Simulation summary

When BaRuTeO<sub>6</sub> in P312 is calculated with r2SCAN, the bulk elastic modulus is 98 GPa.

When the palladium copper arsenide Pd<sub>5</sub>CuAs in P4/mmm is calculated with r2SCAN, the bulk elastic modulus is 166 GPa.

We ran r2SCAN on the F<sub>i</sub> defect in scandium zirconium nitride Sc<sub>3</sub>ZrN<sub>3</sub> in I-43m and found that its single-atom fluorine binding energy in the host is 5.07 eV, its lattice volume expansion due to a single fluorine interstitial is 1.0 Å³ and its change in total cell magnetisation on addition of one fluorine atom is 0.00 Bohr magnetons.

We ran HSE06 on Ga2AlTe3 in C2/m and found that its theoretical band gap is 1.91 eV.